Within optPBE-vdW, KLuO₂ [P6₃/mmc, no. 194] is found to have a volume of 15.7 Å^3/atom.